With r2SCAN+rVV10 on rev-vdW-DF2 geometries, we obtain for an ordered monolayer of the phosphonic acid C12H27O3P (R-PO(OH)2 → RPO3* + H2, R = dodecyl) on pristine (0001) facet of Co (Γ = 3.81 molecules nm⁻², 1/cell) (remark: not checked against measurements; uncertain by about 0.2 μB) a spin moment of the ferromagnetic slab after coating minus that before of 0.6 μB per molecule.

With r2SCAN on r2SCAN+rVV10 geometries, we obtain for a C atom (bonded to H, C and N; one of 2 alike) of intact adsorbed imidazole on dried amorphous SiO2, with strained, exposed Si and 1.4 free OH per nm² (coverage 0.69 per nm²) (remark: one small patch, and a learned potential made the glass; the surface is metastable, as it has a lower form) a C Bader charge (ground state) of 0.48 e, a Bader charge on C in the core-hole state, including the charge of the hole of -0.76 e, an increase in the adsorbate's Bader electron population with the core hole (an overestimate of the charge transfer) of 0.10 and a range of initial-state C 1s core-level shifts among like atoms (max − min) of 0.29 eV.

Calculations on polar orthorhombic (Pca21) Hf0.25Zr0.75O2 with Y on 12.5% of the cation sites and compensating vacancies on 3.12% of the O sites (stress-free, one quasi-random Zr21Hf7Y4O62 cell, single domain, axis 1 the long one and 3 along the polarization as counted from fluorite) with hybrid DFT (HSE06) (remark: not checked against measurements; a more distorted form of the stress-free polar phase is lower) yield an elastic tensor component C44 of 65 GPa, an elastic tensor component C55 of 61 GPa and an elastic tensor component C66 of 97 GPa.

Calculations on an oxygen interstitial paired with a tin substitutional on hafnium in baddeleyite-type hafnia (charge 0, at a 3-fold site of O, C1 symmetry, atom: the defect's O, with 1 O and 3 Hf as neighbours) with DFT (r2SCAN) yield an ωE (stiffest axis, all other atoms clamped) of 676 1/cm, an Einstein wavenumber along the intermediate principal axis (all other atoms fixed) of 426 1/cm and a ν̃_E (softest axis, all other atoms fixed) of 281 1/cm.

Calculations on w-AlN with 25% Sc on the cation sublattice, ordered as complete columns parallel to c (fully relaxed Al36Sc12N48 supercell) with DFT (LDA) yield a lattice parameter a of 3.201 Å and a unit-cell parameter c of 4.947 Å.

With binary-encounter-Bethe (BEB) theory on Hartree-Fock orbitals with an ωB97M-V threshold, we obtain for gaseous P(OH) (name: hydroxophosphorus) (remark: not checked against measurements) a total ionisation cross section σ_ion for 70 eV electrons of 5.23 Å², a total ionisation cross section σ_ion for 100 eV electrons of 5.05 Å², a total ionisation cross section σ_ion for 200 eV electrons of 3.98 Å², a total ionisation cross section σ_ion for 500 eV electrons of 2.33 Å² and a total ionisation cross section σ_ion for 1000 eV electrons of 1.41 Å².

Calculations on cleavage of Al(CH3)I2* into AlI2* and CH3* on γ-TiAl(110) terminated by Al with rev-vdW-DF2 yield an Al-C bond length in the transition state (breaking bond) of 2.58 Å, an imaginary frequency of the transition state (magnitude, rigid slab) of 81 1/cm, a q_Bader(ads) at the TS of -1.38 e and a zero-point energy correction to the forward activation energy of -0.01 eV.

Calculations on an O atom (neighbours Ga at 1.82 Å (which has 4 O), Zn at 1.95 Å (4 O), Zn at 1.99 Å (4 O); 2.77 Å from the defect) at an O vacancy (charge +2; the missing O was bonded to 1 In, 2 Ga and 1 Zn; nearest metals Zn at 2.3 Å, In at 2.6 Å, Ga at 2.8 Å, Ga at 2.9 Å and Ga at 3.1 Å) in amorphous In-Ga-Zn oxide (In:Ga:Zn = 1:3:6) with HSE06 ΔSCF on r2SCAN geometries (remark: not checked against measurements; a learned potential made the glass; without the cell's charged background, about 0.2 eV higher per unit of positive charge) yield a ΔBE(O 1s) relative to the O mean in the defect-free film of 0.17 eV.

Calculations on a two-atom system of uncharged Be and P in free space (most stable electronic state found, E = 0 for the dissociated atoms) with scalar-relativistic Hartree-Fock (remark: not checked against measurements) yield an interaction energy ΔE_int at 0.3 Å of 703.3 eV, an interaction energy ΔE_int at 0.35 Å of 501.8 eV, an interaction energy ΔE_int at 0.4 Å of 363.0 eV, an interaction energy ΔE_int at 0.45 Å of 266.4 eV, an interaction energy ΔE_int at 0.5 Å of 198.6 eV and an interaction energy ΔE_int at 0.6 Å of 116.4 eV.

Calculations on an O atom (bonded to 2 In, 1 Ga and 1 Zn at 2.02 to 2.24 Å) in amorphous In-Ga-Zn-O (In:Ga:Zn = 3:1:2) (pristine structure from quench run 2) with DFT (r2SCAN) (remark: such values missed their lab check; a learned potential made the glass) yield an oxygen-17 quadrupolar coupling C_Q of 1.93 MHz and a quadrupolar asymmetry of 0.74.

Calculations on a copper interstitial defect paired with substitutional zinc in diamond cubic silicon (charge +1, spin 1, about C3v symmetry, nucleus: Si with 4 Si at 2.35 to 2.38 Å and 1 Cu at 2.55 Å, 2.35 Å from the atom with the most spin, mean of 3 alike) with PBEsol on HSE06 geometries (remark: the ground state is unsure; probably depends on the cell's size) yield a net spin within the atom's Voronoi cell of 0.014 electrons.

With r2SCAN+rVV10, we obtain for Cr(CO)6 adsorbed on a bare NiAl(110) slab (molecular adsorbate, areal density 1.08 nm⁻²) (remark: this method missed its lab check; at best metastable, as a reacted form is lower in r2SCAN+rVV10) an adsorbate binding energy Eb (more negative = stronger binding) of -0.53 eV.